Calculated properties

crystal & symmetry & system & functional & remark & highest phonon wavenumber at q = 0 (without LO–TO splitting) [cm⁻¹] \\
\hline
LiTaIrAl & F-43m & +3% biaxial strain in the (001) plane & PBEsol & without LO-TO splitting & 451 \\